{"compound": "In2 Mg3 Pd1", "space_group": "#65", "method": "r²SCAN", "electronic DOS at the Fermi energy [per eV per atom]": 0.29}
{"compound": "Mg2RhIr5B2", "space_group": "P4/mbm", "method": "r²SCAN", "electronic DOS at the Fermi energy [per eV per atom]": 0.53}